Computed values

With r2SCAN+rVV10, we obtain for Cu3As2 (space group C2/m) a volume of 16 Å^3/atom.

Calculations on Mo4B (molybdenum boride) (space group P4_2/mnm, no. 136) with r2SCAN meta-GGA yield a volume of 14 Å^3/atom.

Calculations on YFeSc2O6 (yttrium iron scandium oxide) (space group Pc, no. 7) with r2SCAN+U yield a volume of 12 Å^3/atom.

With r2SCAN meta-GGA, we obtain for SrTiF6 (strontium titanium fluoride) (space group P4_2/mcm, no. 132) a volume of 14 Å^3/atom.

Calculations on LiCo4Si8 (lithium cobalt silicide) (space group Pm-3m, no. 221) with r2SCAN meta-GGA yield a volume of 12 Å^3/atom.

With r2SCAN meta-GGA, we obtain for (NH4)2KSiF7 (space group P212121) a volume of 9 Å^3/atom.

Calculations on BaY3Si2 (space group Pbcm) with r2SCAN meta-GGA yield a volume of 30 Å^3/atom.

With r2SCAN meta-GGA, we obtain for Re2Tc5Os2Ge (space group Amm2) a volume of 14 Å^3/atom.

Calculations on Zn3NiS5 (zinc nickel sulfide) (space group Pmn2_1, no. 31) with r2SCAN+rVV10 yield a volume of 18 Å^3/atom.

Calculations on Ca2MoCu intermetallic (space group Pmc2_1, no. 26) with r2SCAN meta-GGA yield a volume of 28 Å^3/atom.

With r2SCAN+U, we obtain for Fe3TiO6 (space group P1) a volume of 10 Å^3/atom.

With r2SCAN meta-GGA, we obtain for K2RuNb3O11 (potassium ruthenium niobium oxide) (space group P1, no. 1) a volume of 12 Å^3/atom.